Simulation summary

formula; symmetry; system; method; remark; result
surface step RuCl4* + AlCl3* → AlCl4* + RuCl3* on the aluminum-terminated (100) face of RuAl; -; -; rev-vdW-DF2; close to its periodic image, so may depend on the cell's size; "Ru-Cl distance in the transition state (breaking bond) 3.22 Å; Cl-Al distance in the transition state (forming bond) 4.36 Å; magnitude of the transition state's imaginary frequency (rigid slab) 56 cm-1; net Bader charge on the adsorbate in the transition state -3.30 e; zero-point correction to the forward barrier -0.01 eV"
the gas-phase dissociation GaCl3(CO)⁺ → GaCl2(CO) + Cl⁺; -; -; ωB97M-V//ωB97X-D3(BJ); not checked against measurements; dissociation energy at 0 K 6.42 eV
gas-phase reaction Li(NEt2) → Li + NEt2; -; -; PBE0-D3(BJ); -; "Li-N distance to the leaving ligand in the reactant 1.752 Å; total Wiberg-Mayer bond order to the leaving ligand 0.30; relaxed force constant of the bond that breaks 179 N/m; Bader charge on the leaving ligand in the reactant -0.90 e; electronic dissociation energy to unrelaxed fragments 234 kJ/mol"
amorphous InGaZnO4 generated with a cooling rate of 270 K/ps; -; "12 O atoms (those within 4 Å of the defect) at an O vacancy (charge +2; the missing O was bonded to 2 Ga and 1 Zn; nearest metals Ga at 2.1 Å, Ga at 2.7 Å, Zn at 2.7 Å, Ga at 3.4 Å and Zn at 3.9 Å)"; r2SCAN meta-GGA; "not checked against measurements; a learned potential made the glass; without the cell's charged background, about 0.2 eV higher per unit of positive charge"; mean initial-state O 1s binding-energy shift (relative to the same atoms without the defect) 0.23 eV
Si0.5Ge0.5(100)-(2×1), with one H on each dimer atom; -; 1.23 nm² cell; r²SCAN+rVV10; one random arrangement of the alloy; "highest occupied level of the slab (relative to vacuum) -5.04 eV; lowest unoccupied level of the slab (relative to vacuum) -3.58 eV"
a single Ni adatom on W(110); -; -; r²SCAN+rVV10; this method missed its lab check on barriers; hopping diffusion barrier in the easiest direction 0.491 eV
reaction cyclo[C(CH2CH3)(O)CHCHCHCHCH]* → PhEt* + O* on Mo(110); -; PhEt: ethylbenzene; RPBE//rev-vdW-DF2; not checked against measurements; reaction energy (each species adsorbed separately) -1.85 eV
vitreous Al2O3; -; one N2 molecule, closest guest–host pair N···O at 1.95 Å, in one cell's bottleneck centred 0.73 Å from the nearest atom of the glass without the guest; rev-vdW-DF2 on r²SCAN+rVV10 geometries; "not checked against measurements; a learned potential made the glass; bonds of the glass change; for the intact gas, which may also react with the glass; the gas is partly an ion, which semilocal DFT favours; one of the path's saddles is unconfirmed, so the barrier may be too low; a lower path may be missing"; "barrier to permeation (highest point of the easiest path through the glass, relative to the free gas) 5.21 eV; barrier to diffusion (highest point of the easiest path through the glass, relative to the lowest site) 4.20 eV"
the first transition state in the aqueous oxidation of the Si-H bond of Si(OSiH3)(SiH3)(OH)-H (a cluster model of silicon with oxygen) by peracetic acid; -; "3 further explicit waters, etchant at 1 mol/L, multistep oxidation; at this point: Si-O forms and 2 H transfers"; ωB97M-V/SMD//B3LYP-D4; -; "Si-H Wiberg bond order (bond to the leaving group) 0.83; intrinsic atomic orbital charge on the central Si 1.21 e; intrinsic atomic orbital charge on the leaving H -0.21 e; Si-O Wiberg bond order (forming bond) 0.39"
a-SiCN:H with 21 at.% H (modeled as Si46N32C26H28); -; one NH3 molecule, at one cell's limiting aperture, a ring window of 11 Si, 5 C and 6 N atoms, centered 1.79 Å from the closest atom of the undeformed glass, nearest contact H–N 1.85 Å; r²SCAN on r²SCAN+rVV10 geometries; "not checked against measurements; the glass is a bond-switching model; for the intact gas, which may also react with the glass; counted from a lower form of the glass"; barrier to diffusion (highest point of the easiest path through the glass, relative to the lowest site) 2.22 eV
gaseous SiHClBr2; -; name: dibromochlorosilane; ωB97M-V//ωB97X-D3(BJ); -; "Br 4p share of the orbital emptied by vertical ionization 94 %; Cl 3p share of the orbital emptied by vertical ionization 5 %; root-mean-square radius of the orbital emptied by vertical ionization 2.2 Å"
aqueous cleavage of the Zn-O bond of Zn(OH)(H2O)2-OZn(OH)(H2O)2 (a cluster model of an oxide of In, Ga, Zn or Sn, such as IGZO or ITO) by HF2⁻ with NH4⁺; -; 3 extra explicit H2O, [preassociated etchant] = 1 M, via initial coordination of the entering group to the metal; LC-ωPBE-D3(BJ)/SMD//B3LYP-D4; "this method missed its lab check; includes the metal's uptake of water; the metal may hold too few waters; forms with a further bridge, which can be much lower, were left out"; "Gibbs energy of the reactant complex relative to the separated reactants (25 °C) -33.9 kJ/mol; Gibbs energy of the first transition state relative to the separated reactants (Zn-F forms, 25 °C) -14.0 kJ/mol; Gibbs energy of the intermediate relative to the separated reactants (with the bond whole and a new group other than water on the metal, 25 °C) -40.9 kJ/mol; Gibbs energy of the second transition state relative to the separated reactants (Zn-O breaks, 25 °C) -4.3 kJ/mol; Gibbs energy of the product complex relative to the separated reactants (25 °C) -20.3 kJ/mol"
bare Ru(0001); -; "reaction Ru(tmm)(CO)3 → C7H5O3Ru* + H* (by C-H scission; Ru(tmm)(CO)3 = tricarbonyl(trimethylenemethane)ruthenium) at a full inhibitor layer of pivalic acid (bound by tBuCOOH → C5H9O2* + ½ H2; 3.8 per nm²), less one molecule per cell,, 1.57 nm² cell"; rev-vdW-DF2//r²SCAN+rVV10; "not checked against measurements; the inhibitors move aside, over an unknown barrier"; reaction energy (from the separated reactants to the adsorbed products) -0.48 eV
Zn/Ti co-substituted wurtzite GaN with cation-site fractions of 8.33% Zn and 8.33% Ti; -; (0001)-oriented film at +2% biaxial strain, single Ga40Zn4Ti4N48 special quasirandom structure; r²SCAN+rVV10; -; "mean Born effective charge of N (perpendicular to c) -2.71 e; mean Born effective charge of N (along c) -2.89 e"
aqueous conversion of [PbCl4(H2O)]²⁻ (roughly square pyramidal, singlet) to [PbCl4]²⁻ (seesaw, singlet); -; H₂O(l) used to balance the equation; LC-ωPBE-D3(BJ)/SMD//B3LYP-D4 with no outer waters; not checked against measurements; standard Gibbs energy change at 25 °C -26.2 kJ/mol
copper dialuminide; No. 140; Cu_i defect; r²SCAN + transition-state theory with r²SCAN vibrations; this method missed its lab check on diffusion in compounds; log10 of the defect's own diffusion coefficient in cm²/s at 300 °C (in the basal plane) -12.9
In-doped m-ZrO2 (P21/c), 6.25 cat% In, with 1.56% compensating O vacancies; -; cell and ions relaxed to zero stress, single Zr30In2O63 SQS cell; r²SCAN+rVV10; -; "monoclinic angle 99.1 degrees; volume per cation site 35.18 Å³"
the gas-phase abstraction SiH2I2 + OH → SiHI2 + H2O; -; -; ωB97M-V//ωB97X-D3(BJ); -; "reaction enthalpy at 298 K -122.9 kJ/mol; Gibbs energy of reaction at 100 °C and 1 bar -128.2 kJ/mol; Gibbs energy of reaction at 200 °C and 1 bar -129.5 kJ/mol; Gibbs energy of reaction at 300 °C and 1 bar -130.7 kJ/mol; Gibbs energy of reaction at 400 °C and 1 bar -131.9 kJ/mol"
dried amorphous SiO2, with strained, exposed Si and 1.4 free OH per nm²; -; "C atom (in CH3; bonded to 3 H, and to Si of the surface) of reacted GaMe3 (split into C2H6Ga (on O) and CH3 (on Si)), coverage 0.69 per nm²"; r²SCAN ΔSCF on r²SCAN+rVV10 geometries; "not checked against measurements; one small patch, and a learned potential made the glass; the surface is metastable, as it has a lower form; other products may be lower"; "core-level C 1s binding-energy shift (relative to C bonded to 3 H and Ga in gaseous GaMe3) 0.69 eV; initial-state part of the C 1s shift (relative to C bonded to 3 H and Ga in gaseous GaMe3) 1.10 eV; final-state (screening) part of the C 1s shift (relative to C bonded to 3 H and Ga in gaseous GaMe3) -0.41 eV"
N-terminated rock-salt TaN(111)/fcc Ir(111) interface; -; bottom-to-top order, 3:4 surface-cell match, maximum strain 0.5%, 30° twist between close-packed rows of successive crystals; r2SCAN meta-GGA; an idealized interface; "net Bader charge per area of the lower TaN -2.1 e/nm²; net Bader charge per area of the upper Ir 2.1 e/nm²"
fragmentation of gaseous Al(PH3) into Al⁻ and PH3 upon electron attachment; -; -; r²SCAN-D4//ωB97X-D3(BJ); not checked against measurements; thermochemical threshold energy at 0 K -0.13 eV
In-Zn-O in the amorphous phase (In:Zn at. ratio 1:5); -; "O atom (bonded to 1 In and 3 Zn; 2.59 Å from the defect) at interstitial H (charge -1; as a hydroxyl; nearest metals Zn at 2.3 Å, Zn at 2.4 Å, Zn at 2.4 Å, Zn at 2.5 Å and In at 2.8 Å)"; LAK on r²SCAN geometries; "such values missed their lab check; a learned potential made the glass; it may ionize in a larger cell; metals trap two of the electrons, and in HSE06 such forms are almost never as stable as charge +1"; quadrupole coupling C_Q of ¹⁷O -1.79 MHz
gaseous Zn(OH)(Me-amd)⁻; -; doublet, anion of: (N,N'-dimethylacetamidinato)(hydroxo)zinc; ωB97X-D3(BJ); the ion is at best metastable; "Zn-O distance 1.905 Å; Zn-N distance (center to ligand) 2.157 Å; N-Zn-N angle 62 degrees; N-Zn-O angle 118 degrees"
ilmenite phase of PrScO3; -; fully relaxed, space group R-3; r²SCAN+rVV10; "not checked against measurements; the ilmenite-type cell's phonons weren't tested"; "shortest lattice constant 5.661 Å; middle lattice constant 5.661 Å; longest lattice constant 15.154 Å; volume per formula unit 70.10 Å³; largest displacement from an ideal site 0.11 Å"
MoP; P-6m2; Ru migration by the interstitial mechanism; optB86b-vdW on r²SCAN geometries; not checked against measurements; "migration barrier (within the (001) plane) 1.51 eV; migration barrier (in all three dimensions) 1.68 eV; solution energy at the highest saddle (against bulk Ru) 6.98 eV"
surface reaction NH2CH2CH2NH_ads → NH2CH2CH2N_ads + H_ads on NiAl(110), Al/Ni termination; -; -; RPBE//rev-vdW-DF2; not checked against measurements; reaction energy (each species adsorbed separately) -0.07 eV
Si(100)-(2×1), with one OH and one H on each dimer, and every OH on the same side of the row; -; B atom (bonded to 3 F, and to O of the surface) of intact adsorbed BF3, coverage 0.85 per nm²; r²SCAN on r²SCAN+rVV10 geometries; -; "Bader charge of B (ground state) 2.46 e; Bader charge of B (with the core hole, counting its charge) 2.33 e; adsorbate's gain of Bader electrons with the core hole (which overstates the charge transfer) 0.40"
wurtzite GaN with Zn on 18.8% of the cation sites and compensating vacancies on 6.25% of the N sites; -; zero stress, single Ga39Zn9N45 SQS, monodomain state; DFT-LDA; "not checked against measurements; the gap is narrow, which makes responses unsure"; "piezoelectric constant e33 0.85 C/m²; piezoelectric constant e31 -0.48 C/m²; piezoelectric constant e15 -0.30 C/m²; piezoelectric constant e31,f of a clamped film -0.73 C/m²"
vitreous Si4O5N2; -; one Xe atom, at one cell's limiting aperture, a ring window of 9 Si, 2 N and 7 O atoms, centered 1.84 Å from the closest atom of the undeformed glass, nearest contact Xe–O 2.61 Å; r²SCAN on r²SCAN+rVV10 geometries; "not checked against measurements; a learned potential made the glass"; "barrier to permeation (highest point of the easiest path through the glass, relative to the free gas) 5.44 eV; barrier to diffusion (highest point of the easiest path through the glass, relative to the lowest site) 4.75 eV"
gas-phase electron-impact dissociative ionization MoOF2 + e⁻ → F⁺ + MoOF + 2e⁻; -; -; CCSD(T)//ωB97X-D3(BJ); "not checked against measurements; some of this molecule's thresholds have a large triples correction"; thermochemical threshold energy at 0 K 22.83 eV
clean β-Si3N4(10-10) surface; -; "surface N atom (bonded to 2 Si, and to Al of the adsorbate; level with the adsorbate-free surface's top heavy atom; one of 2 alike) beside reacted AlMe2Cl (split into CH3Al (on N), CH3 (on Si) and Cl (on Si)), at a coverage of 0.76/nm²"; PBEsol ΔSCF on r²SCAN+rVV10 geometries; "its lab check passed, but had no case like this; other products may be lower"; "core-level N 1s binding energy (from the vacuum level of the adsorbate-free surface, calibrated to one measured line) 402.73 eV; core-level N 1s binding-energy shift (relative to the substrate's own line) -0.93 eV"
F-terminated m-HfO2(-111) (18.3 F nm⁻²); -; ligand transfer F* + Hhfac → hfac* + HF, which hands hfac to a top Hf atom (originally bonded to 5 F and 3 O), 1.31 nm^2 surface supercell; HSE06-D3(BJ)//r²SCAN+rVV10; "r2SCAN+rVV10 missed its lab check on barriers; the barrier may be largely the molecule's release from another site; the starting site has a lower form; the surface is metastable, as it has a lower form"; "activation barrier (from the adsorbed state) 1.23 eV; transition-state energy (relative to the separated reactants) 0.44 eV; reverse barrier (from an intermediate) 1.13 eV"